Computed values

1. ZrSnS4 (space group P2/m), sheet, 1 layer: rVV10 electron affinity 6.47 eV